DFT results

We ran r²SCAN on the Sr-Mg-Zn compound Sr4MgZn3 (I4_1/amd) and found that its density ρ is 3.835 g/cm3, its average nearest-neighbor distance ⟨dNN⟩ is 3.387 Å, its cell length a is 7.929 Å and its lattice constant c is 15.73 Å.
We ran r2SCAN+rVV10 on Ca3Ag2Sn2As4 (calcium silver tin arsenide) (P-3m1) and found that its calculated bandgap is 0.00 eV.
When LiSr2O2I (R-3m) is calculated with SevenNet-l3i5 (machine-learned potential) (remark: without LO-TO splitting), the maximum zone-center phonon frequency (no LO-TO splitting) is 828 cm⁻¹.
We ran HSEsol on C10H2F4O2Te (P-1) and found that its calculated bandgap is 3.61 eV.
When GeP2O6F2 (P-3) is calculated with SevenNet-0+D3(BJ) (machine-learned potential), the bulk modulus K is 20 GPa.
We ran RS-DDH on Zn4ScGaO7 (zinc scandium gallium oxide) (P6_3/mmc) and found that its calculated direct band gap is 3.712 eV.
When the Pt-Ga compound Pt3Ga2 (P-3m1) is calculated with OFR2, the average volume per atom is 16.6 Å³ per atom.
We ran GGA-PBEsol on Li4CdN2 (C2/m) (remark: doubtful: it relaxed to a cell whose proportions differ from the given one's by over 8%) and found that its εs is 11.1.
We ran HSE on Sn3Si5C6Ge2 (P3m1) and found that its calculated bandgap is 0.00 eV.
When tetragonal FeBiO3 (under uniaxial strain of +1.2% in the [110] direction) is calculated with PBEsol+U, the magnetic moment per atom is 0.00 Bohr magnetons per atom. Experiment gives FeBiO3 (perovskite) a saturation moment per atom of 0.01 μB (in a saturating field, 5 K, weak ferromagnetism of canted antiferromagnet, epitaxial film, SQUID magnetometry).
When Na2AuGaF6 (sodium gold gallium fluoride) (C2/m) ((100) biaxial strain, ε = -1%) is calculated with GGA-PBEsol, the average electron effective mass is 0.83 m0.
We ran LDA on C8H7ClO2Ru (P-1) and found that its calculated bandgap is 2.54 eV.